Simulation summary

interstitial oxygen in low-density amorphous InGaZnO₄ (5.24 g/cm³), at a site where it rests at charge 0 as a peroxide ion, with O bonded to Ga at 1.91 Å, Ga at 1.95 Å, and O bonded to In at 2.17 Å; DFT-HSE06 (remark: a learned potential made the glass; not checked against measurements, and a related check on crystals missed; a single hole may be bound too weakly; one site in one model; a lower form of another sort isn't counted); U_eff: -0.69 eV
N-doped amorphous In-Zn-O (one N_O, In:Zn = 2:1), at the oxygen site whose three bonds to indium measured 2.04, 2.05 and 2.11 Å before defect formation; DD-PBE0 (remark: a learned potential made the glass; not checked against measurements, and a related check on crystals missed; a single hole may be bound too weakly; one site in one model; includes a lasting rearrangement of the glass); U_eff: 0.22 eV
H interstitial at the SiO₂/Si₀.₇₅Ge₀.₂₅(001) interface (Si₀.₇₅Ge₀.₂₅ strained to Si), site in a-SiO₂ at 5.4 Å from interface no. 1, bound to 1 O in the +1 state and to 1 Si in the -1 state; TASK (remark: one site in one model; its depth differs with its charge; the same calculation in HSE06 missed its lab check); effective electron correlation energy, U_eff, of the defect in charge state 0: -0.18 eV
an interstitial O2 molecule in amorphous In-Ga-Zn oxide (In:Ga:Zn = 1:1:4), at a site beside a void where it rests at charge 0 as a triplet O2 molecule, with O bonded to Zn at 2.44 Å, and O bonded to no metal; DD-PBE0 (remark: a learned potential made the glass; not checked against measurements, and a related check on crystals missed; one site in one model); U_eff: 0.73 eV
N on O's site in amorphous In-Zn oxide (In:Zn = 1:2), at an O site originally bonded to Zn at 1.88 Å, Zn at 1.92 Å, Zn at 1.94 Å, Zn at 2.12 Å; DFT-HSE06 (remark: a learned potential made the glass; not checked against measurements, and a related check on crystals missed; a single hole may be bound too weakly; one site in one model); U_eff: 0.29 eV
N-doped amorphous In-Ga-O (one N_O, In:Ga = 3:1), mean across sites; HSE06 (relaxed in HSE06) (remark: a learned potential made the glass; not checked against measurements, and a related check on crystals missed); U_eff: -0.38 eV
molecular O₂ at an interstitial site in a-Ga-Zn-O (Ga:Zn atomic ratio 1:1), void-adjacent site whose q = 0 configuration is triplet O₂ with neither O metal-bound; DD-PBE0 (remark: a learned potential made the glass; not checked against measurements, and a related check on crystals missed; one site in one model); U_eff: 0.15 eV
Si₃≡C• defect near the nitrided SiO₂/4H-SiC interface on the (0001) and (000-1) faces, 1.0 Å into the 4H-SiC from interface 2, the C face, (000-1), of 4H-SiC against nitrided SiO2; TASK (remark: one site in one model; the same calculation in HSE06 failed its lab check); effective electron correlation energy, U_eff, of the defect in charge state 0: 1.69 eV
O₂ as a molecular interstitial in an amorphous In₂O₃ matrix, void-adjacent site where it sits as triplet O₂ in charge state 0, one O not bonded to any metal, the other bonded to In at 2.62 Å; HSE06 (relaxed in HSE06) (remark: a learned potential made the glass; not checked against measurements, and a related check on crystals missed; one site in one model); U_eff: -0.46 eV
interstitial H near the a-Al₂O₃/a-In₃GaZn₂O₈ interface, 3.2 Å inside a-Al₂O₃ from interface 1, coordinated by 1 O (q = +1) or by 2 Al and 1 Zn (q = -1); DFT-HSE06 (remark: one site in one model; its depth differs with its charge; this method missed its lab check); effective electron correlation energy, U_eff, of the defect in charge state 0: -3.26 eV
O vacancy near the interface of SiO₂ on the polar faces of GaN, amorphous SiO₂ on GaN(0001̄) (N face), interface no. 2, 4.1 Å from the interface into the SiO₂, site with 2 Si nearest neighbours; TASK (remark: one site in one model; the same calculation in HSE06 missed its lab check); effective electron correlation energy, U_eff, of the defect in charge state +1: -0.46 eV
H interstitial near the m-HfO₂(001)/a-SiO₂ interface, 1.5 Å inside a-SiO₂ from interface 1, coordinated by 1 O (q = +1) or by 1 Hf and 1 Si (q = -1); DFT-r2SCAN (remark: one site in one model; the H stays a proton, with its electrons on the stack's own atoms; the same calculation in HSE06 missed its lab check); effective electron correlation energy, U_eff, of the defect in charge state 0: -2.41 eV
a Ge vacancy near the interface of pseudomorphic Si0.5Ge0.5 on Si(001), 4.9 Å into the Si0.5Ge0.5 from interface 1, at a site bonded to 2 Ge + 2 Si; TASK (remark: one site in one model; the same calculation in HSE06 missed its lab check); effective electron correlation energy, U_eff, of the defect in charge state -1: 0.04 eV
oxygen interstitial defect in a-Ga-Zn-O, Ga/Zn = 1/2, at a site where it rests at charge 0 as a peroxide ion, with O bonded to Zn at 1.97 Å, Zn at 2.04 Å, Zn at 2.20 Å, and O bonded to Zn at 2.01 Å, Ga at 2.20 Å, Zn at 2.50 Å; HSE06 (relaxed in HSE06) (remark: a learned potential made the glass; not checked against measurements, and a related check on crystals missed; one site in one model; includes a lasting rearrangement of the glass); U_eff: -0.58 eV
interstitial H near the interface of orthorhombic Hf0.5Zr0.5O2(100) on amorphous SiO2, 2.7 Å into the amorphous SiO2 from interface 2, bonded to 1 O at charge +1, bonded to 1 Si + 1 Zr at charge -1; DFT-r2SCAN (remark: one site in one model; its depth differs with its charge; the same calculation in HSE06 missed its lab check); effective electron correlation energy, U_eff, of the defect in charge state 0: -4.31 eV
SiO2 on Si(111) (model 2), Si dangling bond (backed by three Si, a centre of the Pb family) near the interface, 1.6 Å into the Si from interface 1; DFT-r2SCAN (remark: one site in one model; the same calculation in HSE06 failed its lab check); effective electron correlation energy, U_eff, of the defect in charge state 0: 0.86 eV